Simulation summary

## cubic Ni4PtZr (F-43m), pressure: 7.5 GPa
DFT (r2SCAN) results
remark: without LO-TO splitting
maximum zone-center phonon frequency (no LO-TO splitting): 401 cm-1